Computed values

crystal & symmetry & system & functional & remark & result \\
\hline
Pt2PdAl & P4/mbm & Ga substituting for Al, 1 in 8 & HSE06 & doubtful: the cells may differ in a second way, such as a distortion that only some of them made, so their differences needn't come from the stated change & density of states N(E) averaged over approximately EF ± 0.4 eV 0.403 states/eV per atom \\
ordered TiTa₀.₅Nb₀.₅Al₆ & P4/mmm & Hg_Al (next to 8 Al and 4 Nb), 8.33% Hg substitution & r²SCAN+SOC & - & density of states N(E) averaged over approximately EF ± 0.4 eV 0.400 states/eV per atom \\
In₂Al₂N₃As & Pm & - & PBEsol & - & density of states N(E) averaged over approximately EF ± 0.4 eV 0.135 states/eV per atom \\
La₂Pt₃Al₄Sn & P4̄m2 & Al_Pt⁰ (4-fold site), 30-atom simulation cell & HSE06 & - & density of states N(E) averaged over approximately EF ± 0.4 eV 0.435 states/eV per atom \\
Pt₃TaTeSe₇ & - & Ta_Pt⁰ (next to 6 Se) in a sheet, 36-atom simulation cell & PBEsol & - & density of states N(E) averaged over approximately EF ± 0.4 eV 0.211 states/eV per atom \\
Ta₃Si₅C₈ & P3m1 & Nb_Ta (site 1 of 3), 16.7% Nb substitution & PBEsol & - & density of states N(E) averaged over approximately EF ± 0.4 eV 0.321 states/eV per atom \\
ordered Sr₀.₅Ca₀.₅RuGe & P4mm & - & PBEsol & - & density of states N(E) averaged over approximately EF ± 0.4 eV 0.462 states/eV per atom \\
CoSn2 & I4/mcm & Ni substituting for Sn, 6.25% Ni & HSE03 & - & density of states N(E) averaged over approximately EF ± 0.4 eV 0.427 states/eV per atom \\
Mg₂NiAg & P4/mmm & - & MS1 & - & density of states N(E) averaged over approximately EF ± 0.4 eV 0.414 states/eV per atom \\
HfVMnSi₂ & C2/m & - & HSE06 & - & density of states N(E) averaged over approximately EF ± 0.4 eV 0.392 states/eV per atom; spin polarization ratio near the Fermi energy -18.72 %; highest spin moment of any atom 3.474 μB \\
BaMn₂As₂O & P4/mmm & Hᵢ⁰, 24-atom simulation cell & PBEsol & - & density of states N(E) averaged over approximately EF ± 0.4 eV 0.581 states/eV per atom; spin polarization ratio near the Fermi energy -0.95 %; M_tot per cell 0.674 μB; highest spin moment of any atom 3.080 μB \\
NbW3Se4Te4 & P3m1 & Ga substituting for W (site 2 of 3), 1 in 9 & optB88-vdW & - & density of states N(E) averaged over approximately EF ± 0.4 eV 0.427 states/eV per atom \\
ordered NbWS₃.₅Te₀.₅ & P1 & V_S⁰ (site 1 of 7), 24-atom simulation cell & MVS & - & density of states N(E) averaged over approximately EF ± 0.4 eV 0.316 states/eV per atom \\
Ti₃Mo₂Si₃ & Amm2 & Sn_Si (site 4 of 4), 8.33% Sn substitution & HSE06 & - & density of states N(E) averaged over approximately EF ± 0.4 eV 0.451 states/eV per atom \\
Ni₂CuAl₅ & R3m & Al_Ni⁰ (6-fold site), 32-atom simulation cell & PBEsol & - & density of states N(E) averaged over approximately EF ± 0.4 eV 0.448 states/eV per atom \\
CsCl-type NiMn & - & Pd_Ni, 1/16 substitution & PBEsol & - & density of states N(E) averaged over approximately EF ± 0.4 eV 0.788 states/eV per atom; spin polarization ratio near the Fermi energy -41.38 %; M_tot per cell 68.91 μB; highest spin moment of any atom 3.451 μB \\
IrPtGe & F4̄3m & - & vdW-DF3-opt1 & - & density of states N(E) averaged over approximately EF ± 0.4 eV 0.340 states/eV per atom \\
SrCu₂O₃ & Cmmm & - & LDA & - & density of states N(E) averaged over approximately EF ± 0.4 eV 0.296 states/eV per atom \\
LaGa & C2/c & Sn_Ga, 1/14 substitution & HSE06 & - & density of states N(E) averaged over approximately EF ± 0.4 eV 0.701 states/eV per atom \\
La₃RhAl₃Ge₂ & P31m & V_Ge⁰, 27-atom simulation cell & r²SCAN+SOC & - & density of states N(E) averaged over approximately EF ± 0.4 eV 0.491 states/eV per atom \\
Nb₂TiVS₂O₆ & Amm2 & - & PBEsol & - & density of states N(E) averaged over approximately EF ± 0.4 eV 0.412 states/eV per atom; spin polarization ratio near the Fermi energy 67.76 %; ω_max(Γ) of the simulation cell 670.4 1/cm; highest spin moment of any atom 1.244 μB \\
SrPt₂Cd₄ & P4₂/mnm & Sr_Pt⁰, 28-atom simulation cell & r2SCAN & - & density of states N(E) averaged over approximately EF ± 0.4 eV 0.362 states/eV per atom \\
Zr₂CuGe₄ & Cmcm & Al_Ge (site 2 of 4), 12.5% Al substitution & LDA & - & density of states N(E) averaged over approximately EF ± 0.4 eV 0.347 states/eV per atom \\
Ca6PdSb2 & P-62m & P substituting for Sb, 1 in 6 & r2SCAN & - & density of states N(E) averaged over approximately EF ± 0.4 eV 0.539 states/eV per atom \\
Ca₂RhAl₃ & P6₃/mmc & V_Ca⁰, 36-atom simulation cell & PBEsol & - & density of states N(E) averaged over approximately EF ± 0.4 eV 0.525 states/eV per atom \\
Ba₂SrAg₆ & P6/mmm & Pb_Ag, 16.7% Pb substitution & PBEsol & - & density of states N(E) averaged over approximately EF ± 0.4 eV 0.556 states/eV per atom \\
Sc₄RuCu₂Zn & R3̄m & - & LDA & - & density of states N(E) averaged over approximately EF ± 0.4 eV 0.714 states/eV per atom \\
HfPt6Ga & P4/mmm & neutral Hf vacancy, 32-atom cell & HSE06 & - & density of states N(E) averaged over approximately EF ± 0.4 eV 0.495 states/eV per atom \\
Ti5Ru6Sb & Immm & - & r2SCAN & - & density of states N(E) averaged over approximately EF ± 0.4 eV 0.571 states/eV per atom \\
Mg₂Pd₅P₂ & P4/mmm & - & PBEsol & - & density of states N(E) averaged over approximately EF ± 0.4 eV 0.242 states/eV per atom \\
CaPd₃Bi & Imma & Pd_Bi⁰, 30-atom simulation cell & optB88-vdW & - & density of states N(E) averaged over approximately EF ± 0.4 eV 0.532 states/eV per atom \\
Ba₃Pt₇Ga₂ & C2/m & Au_Pt (6-fold site), 1/21 substitution & HISS & - & density of states N(E) averaged over approximately EF ± 0.4 eV 0.288 states/eV per atom \\